Calculations on a near-interface V_O at the 4H-SiC(1$\bar{1}$00)/SiO$_{2}$ interface (z = 4.6 Å into a-SiO$_{2}$ (z = 0 at interface 2), bonding neighbors: 2 Si) with HISS (remark: one site in one model; not converged with the cell's size; the same calculation in HSE06 missed its lab check) yield a transition level above valence band of 4H-SiC (+2/+1) of 2.11 eV.